Simulation summary

Q: What does PET-MAD-S 1.6 (machine-learned potential) give for CuAgZnSiSTe3 in P1?
A: The transverse acoustic velocity vT in polycrystalline form is 1.995 km/s and the elastic Debye temperature θD is 225.5 K.

Q: What does GGA-PBEsol give for In3Al2As3P2 in R3m?
A: The transverse acoustic velocity vT in polycrystalline form is 2.678 km/s and the elastic Debye temperature θD is 304.5 K.

Task: estimate the GGA-PBEsol result for rhombohedral ordered Sn1.5Si1.5N4 in R-3m, rhombohedral.
Answer: transverse acoustic velocity vT in polycrystalline form 4.727 km/s and elastic Debye temperature θD 710.2 K

Task: estimate the GGA-PBEsol result for Ca2CdO3 in Immm.
Answer: transverse acoustic velocity vT in polycrystalline form 3.631 km/s and elastic Debye temperature θD 508.3 K

Task: estimate the GGA-PBEsol result for tetragonal lanthanum vanadate (LaVO4) in I4_1/a, tetragonal (C2/c symmetry prior to optimization).
Answer: transverse acoustic velocity vT in polycrystalline form 2.978 km/s and elastic Debye temperature θD 421.6 K

Q: What does PET-MAD-S 1.6 (machine-learned potential) give for monoclinic AlNb2Mo2W in Cm, monoclinic?
A: The transverse acoustic velocity vT in polycrystalline form is 2.573 km/s and the elastic Debye temperature θD is 339.1 K.

Q: What does GGA-PBEsol give for tetragonal Ni2PdIn in P4/mmm, tetragonal?
A: The transverse acoustic velocity vT in polycrystalline form is 2.509 km/s and the elastic Debye temperature θD is 351.0 K.

Task: estimate the BEEF-vdW result for orthorhombic Na2CaCl4 in Cmmm, orthorhombic.
Answer: transverse acoustic velocity vT in polycrystalline form 2.320 km/s and elastic Debye temperature θD 255.7 K

Task: estimate the GGA-PBEsol result for triclinic CaZn2Al2Se6 in P1, triclinic.
Answer: transverse acoustic velocity vT in polycrystalline form 1.950 km/s and elastic Debye temperature θD 220.3 K

Q: What does MACE-MPA-0 (machine-learned potential) give for monoclinic ordered Cd0.6Zn0.2Hg0.2Se0.8Te0.2 in Cm, monoclinic?
A: The transverse acoustic velocity vT in polycrystalline form is 1.591 km/s and the elastic Debye temperature θD is 170.8 K.

Task: estimate the PET-OMat-S (machine-learned potential) result for monoclinic Nb3CuRh2 in C2/m, monoclinic.
Answer: transverse acoustic velocity vT in polycrystalline form 2.444 km/s and elastic Debye temperature θD 327.3 K

Task: estimate the GGA-PBEsol result for monoclinic Cd3AsClI2 in Pm, monoclinic.
Answer: transverse acoustic velocity vT in polycrystalline form 1.185 km/s and elastic Debye temperature θD 122.0 K